Computed values

Q: What does rev-vdW-DF2//r2SCAN+rVV10 give for the reaction O-H* + SiMe3(NEt2) → O-SiMe3* + HNEt2 (SiMe3(NEt2) = (diethylamino)trimethylsilane) on methylated a-SiO$_2$ slab modeling SiOCH, bearing 2.8 Si-CH$_3$ groups and 1.4 OH groups per nm² (1.45 nm² cell) (remark: r2SCAN+rVV10 missed its lab check on barriers; one patch of a glass that a learned potential made; the slab may have a lower form)?
A: The activation barrier (from the adsorbed state) is 0.46 eV and the transition-state energy (relative to the separated reactants) is -0.36 eV.

Task: estimate the DFT (PBEsol) result for Au solute substituting for Cu at the edge dislocation with Burgers vector 1/2⟨110⟩ in cubic copper (Cu) (Fm$\bar{3}$m, #225) (Burgers vector 1/2⟨110⟩, line along ⟨112⟩, glide plane (111), one defect per 8.7 Å of line).
Answer: distance from Au to its nearest atom (at the core) 2.53 Å, Löwdin charge of Au (at the core) 0.13 e, distance of its best site from the core's centre 4.3 Å and excess Voronoi volume of its best site in the clean core 5.9 %

Q: What does r2SCAN-D4//ωB97X-D3(BJ) give for gaseous IrO2F (name: fluorodioxoiridium) (remark: not checked against measurements; the double hybrid and the other functionals disagree)?
A: The vertical ionization energy is 10.69 eV.

Task: estimate the LDA on r2SCAN+rVV10 geometries result for a shorted capacitor of tetragonal (P4mm) PbTiO3 (001) between Pt(001) electrodes (17 cation planes thick, ending in TiO2, fcc Pt strained to fit the film, abrupt single-domain model, with Sn in place of all the outermost cations at its top interface, polarized away from the top interface) (remark: not checked against measurements).
Answer: out-of-plane electric field in the film (negative if it opposes the polarization) -0.9 MV/cm

Task: estimate the scalar-relativistic MP2 result for an isolated pair of neutral Au and Pb atoms (lowest electronic state found, classical scattering by the repulsive part of the potential, by centre-of-mass energy) (remark: not checked against measurements).
Answer: momentum-transfer cross section (at 100 eV) 6.20 Å² and momentum-transfer cross section (at 300 eV) 4.16 Å²

Task: estimate the r2SCAN+rVV10 result for aniline adsorbed on amorphous HfO2 with 6.7 F per nm² (coverage 0.84 per nm², intact) (remark: not checked against measurements; one small patch, and a learned potential made the glass; the surface is metastable, as it has a lower form).
Answer: adsorption energy (negative if bound) -1.63 eV

Task: estimate the harmonic transition-state theory on optB88-vdW//rev-vdW-DF2 result for the H-elimination step SiH$_2$OCH(CH$_2$N(CH$_3$)$_2$)(CH$_3$)(ad) → SiHOCH(CH$_2$N(CH$_3$)$_2$)(CH$_3$)(ad) + H(ad) on the Ni/Si termination of NiSi(111) (remark: the same calculation in rev-vdW-DF2 missed its lab check on barriers; the surface itself rearranges; the barrier may be too low, as DFT didn't follow the whole path).
Answer: log10 of the backward rate constant in s⁻¹ (300 °C, per site at unit coverages) 7.4

Task: estimate the DFT (PBEsol) result for Rh on Cu's site in θ-CuAl2 (I4/mcm) (remark: not checked against measurements).
Answer: change in formation energy at a hydrostatic volume change of -1.5% 32 meV, change in formation energy at a hydrostatic volume change of +1.5% -28 meV, change in formation energy at -2% biaxial strain in the (001) plane 45 meV, change in formation energy at +2% biaxial strain in the (001) plane -42 meV, change in formation energy at -1% strain under uniaxial stress along [100] 7 meV and change in formation energy at +1% strain under uniaxial stress along [100] -8 meV

Task: estimate the TASK result for interstitial O near the interface of amorphous HfO2 on amorphous InGaZn4O7 (1.2 Å into the amorphous HfO2 from interface 1, bonded to 2 O at charge +2, bonded to 2 Hf + 1 Zn at charge -2) (remark: one site in one model; includes a wider rearrangement of the stack; the defect moves or rebonds away from this site; the same calculation in HSE06 missed its lab check).
Answer: effective correlation energy U (charge -1) -0.06 eV

Task: estimate the r2SCAN ΔSCF on r2SCAN+rVV10 geometries result for an O atom (in CO; bonded to C) of reacted tricarbonyl(2,3-dimethylbutadiene)ruthenium (split into C8H10O2Ru (on W) and CO (on W)) on bare W(110) (coverage 0.88 per nm²) (remark: its lab check passed, but had no case like this; other products may be lower).
Answer: core-level O 1s binding energy (from the Fermi level, calibrated to one measured line) 531.03 eV

Q: What does RPBE give for a single Sb adatom on clean TiN(100) (remark: not checked against measurements; the program warned about an electronic state)?
A: The adsorption energy from the free atom (negative if bound) is -1.850 eV.

Q: What does r2SCAN meta-GGA give for a Zn atom (bonded to 4 O; 3.85 Å from the defect) at an O vacancy holding one H (charge +1; as H on metal; the missing O was bonded to 2 In and 1 Ga; nearest metals Ga at 1.5 Å, In at 2.2 Å, In at 2.7 Å, Ga at 3.5 Å and Ga at 3.6 Å) in InGaZnO$_4$ (amorphous, quench rate = 270 K/ps) (remark: such values missed their lab check; a learned potential made the glass; the sign means little, as η is near 1)?
A: The quadrupole coupling C_Q of ⁶⁷Zn is 12.7 MHz and the field-gradient asymmetry η is 0.97.

Q: What does ωB97X-D3(BJ) give for gaseous Ge(dmamp)2⁻ (doublet, rearranged, anion of: bis(1-dimethylamino-2-methyl-2-propoxo)germanium) (remark: the ion is at best metastable)?
A: The Hirshfeld charge on the Ge atom is -0.11 e and the Hirshfeld spin population on the Ge atom is 0.77.

Task: estimate the DFT (PBEsol) result for anti-site disordering in hexagonal palladium silicide (Pd$_2$Si) (P$\bar{6}$2m, #189) (long-range order parameter 0.76, where 1 is ordered and 0 random) (remark: the lattice partly rebuilt itself on relaxing; a cell changed shape, which a film might not allow; not fully relaxed).
Answer: typical distance from Si to the nearest Si 2.90 Å, typical distance from Si to the nearest Pd 2.37 Å and typical distance from Pd to the nearest Pd 2.75 Å

Task: estimate the ωB97M(2)//PBE0-D3(BJ) result for the gas-phase reaction IrHF4 → IrF3 + HF (remark: not checked against measurements; spin-orbit coupling is treated only roughly; a ground state's spin is unsure).
Answer: activation enthalpy at 298 K (one step) 64.8 kJ/mol

Task: estimate the detailed balance with unit sticking on rev-vdW-DF2 result for SiH2Cl2 adsorbed on Mo(321) (remark: this method missed its lab check on binding energies; some starts fell apart, so it may be short-lived).
Answer: log10 of the desorption rate constant in s⁻¹ (200 °C) 7.8, log10 of the desorption rate constant in s⁻¹ (300 °C) 9.2 and log10 of the desorption rate constant in s⁻¹ (400 °C) 10.1

Q: What does HSE06 on r2SCAN geometries give for an O atom (bonded to 1 In, 2 Ga and 1 Zn; to 2 In and 1 Ga without the defect; 2.12 Å from the defect) at an O vacancy holding one H (charge -1; as H on metal; the missing O was bonded to 2 Ga and 1 Zn; nearest metals Zn at 1.9 Å, Ga at 2.0 Å, Ga at 2.7 Å, Ga at 3.2 Å and In at 3.4 Å) in amorphous mixed oxide of indium, gallium and zinc in the atomic proportions 1:3:2 (remark: such values missed their lab check; a learned potential made the glass; metals trap two of the electrons, and in HSE06 such forms are almost never as stable as charge +1; the sign means little, as η is near 1)?
A: The quadrupole coupling C_Q of ¹⁷O is 2.80 MHz.

Q: What does PBEsol on HSE06 geometries give for Ir on Si's site in diamond cubic Si (Fd-3m) (charge 0, spin 1/2, about C3v symmetry, nucleus: Si with 1 Ir at 2.34 Å and 3 Si at 2.35 Å, 2.34 Å from the atom with the most spin) (remark: the isotropic part lacks core polarization)?
A: The isotropic ²⁹Si hyperfine coupling a is -24.3 MHz and the axial ²⁹Si hyperfine coupling b (A∥ = a + 2b) is -16.9 MHz.

Q: What does r2SCAN meta-GGA give for a Ga atom (bonded to 5 O; 3.50 Å from the defect) at interstitial H (charge -1; as H on metal; nearest metals Ga at 1.6 Å, Zn at 1.8 Å, Zn at 2.8 Å, Ga at 2.9 Å and Ga at 2.9 Å) in amorphous gallium zinc oxide with an atomic Ga:Zn ratio of 1:2 (remark: not checked against measurements; a learned potential made the glass; usually not the lowest form at this charge; without the cell's charged background, about 0.2 eV higher per unit of positive charge; with the core hole its sign may differ)?
A: The initial-state Ga 1s binding-energy shift (relative to its element's mean in the defect-free film) is 0.16 eV and the initial-state Ga 1s binding-energy shift (relative to the same atom without the defect) is 0.01 eV.

Q: What does HSE06 on r2SCAN+rVV10 geometries give for TiO$_2$ in the α-PbO$_2$ structure with 2 Ti replaced by Er and 1 oxygen vacancy in a cell of 16 formula units (lowest arrangement found, stress-free) (remark: the same calculation in r2SCAN+rVV10 missed its lab check; the rutile cell can't hold a distortion that may lower it; the α-PbO2-type cell is partly reconstructed; these methods wrongly put other TiO2 phases below rutile; the α-PbO2-type cell's phonons weren't tested)?
A: The energy relative to the rutile phase is -21.1 meV per formula unit.

Q: What does harmonic transition-state theory on optB88-vdW//rev-vdW-DF2 give for the loss of one H atom from adsorbed Rh(CH$_2$CHCH$_2$) to the Rh(211) surface, leaving Rh(CH$_2$CHCH)* and H* (remark: the same calculation in rev-vdW-DF2 missed its lab check on barriers)?
A: The log10 of the forward rate constant in s⁻¹ (200 °C) is 9.0, the log10 of the forward rate constant in s⁻¹ (300 °C) is 9.7, the log10 of the forward rate constant in s⁻¹ (400 °C) is 10.2 and the log10 of the backward rate constant in s⁻¹ (300 °C, per site at unit coverages) is 8.9.

Q: What does HSE06 hybrid DFT give for N on O's site in amorphous In-Ga oxide (In:Ga = 3:1) (at an O site originally bonded to Ga at 1.93 Å, In at 2.14 Å, In at 2.16 Å, In at 2.27 Å, Fermi level at the conduction band minimum, against ½N2 and ½O2) (remark: a learned potential made the glass; not checked against measurements, and a related check on crystals missed; one site in one model)?
A: The formation energy (charge +1) is 4.91 eV and the formation energy (charge -1) is 3.71 eV.

Q: What does r2SCAN with HSE06 band edges give for Fe$_{C}$ in 3C-silicon carbide (F$\bar{4}$3m, #216) (remark: less sure for a partly filled d or f shell; an unsure finite-size correction; this method missed its lab check)?
A: The transition level above valence band (+3/+2) is 0.40 eV and the transition level below conduction band (+3/+2) is 1.83 eV.

Task: estimate the transition-state theory on optB88-vdW//r2SCAN+rVV10 result for the reaction O-[C3H9Si]* + GaMe3 → O-GaMe2* + [C3H9Si]Me (GaMe3 = trimethylgallium) at a full inhibitor layer of (dimethylamino)trimethylsilane (bound by SiMe3(NMe2) + H* → SiC3H9* + C2H7N; 2.7 per nm²), less one molecule per cell, on amorphous Al$_2$O$_3$ film surface with an areal OH density of 7.2/nm² (1.11 nm² cell, gas at 10 Pa) (remark: not checked against measurements; an unconfirmed saddle; one patch of a glass that a learned potential made; the slab has a lower form; with estimated vibrations).
Answer: log10 of the rate constant of the reaction from the adsorbed state in s⁻¹ (250 °C) -9.1